formula; symmetry; method; remark; energy of formation [eV/atom]
tetragonal strontium nickel ruthenium germanide (SrNiRuGe2); I-4m2, no. 119; HSE06; doubtful: it includes the strain energy of another functional's geometry; -0.56